Calculated properties

r2SCAN+rVV10+SOC gives C1 Si1 Ta3 (Cmcm, #63) an E$_{form}$ of -0.7 eV atom⁻¹.
r2SCAN+D3(BJ) predicts that C$_{7}$H$_{10}$NO$_{5}$P (P$\bar{1}$, #2) (2 GPa) has a calculated energy gap of 3.6 eV.